First-principles data

When Cu2Ag (Cmcm) is calculated with DFT (r2SCAN), the volume is 13.5 Å³ per atom.
We ran mBEEF on InAlSb2 (P-4m2) and found that its volume is 32.0 Å³ per atom.
Experiment gives InSe (R3m) a highest zone-centre phonon of 225 cm⁻¹ (γ (3R), single crystal, A1 nonpolar mode, Raman scattering). We ran CHGNet 0.3.0+D3(BJ) (machine-learned potential) on γ-indium monoselenide (remark: without LO-TO splitting) and found that its highest zone-center phonon is 166 cm⁻¹.
We ran hybrid DFT (HSE06) on φ-AgIn2 (I4/mcm) (-4.5% biaxial strain in the (110) plane, other dimensions held) (remark: without LO-TO splitting) and found that its highest zone-center phonon is 230 cm⁻¹.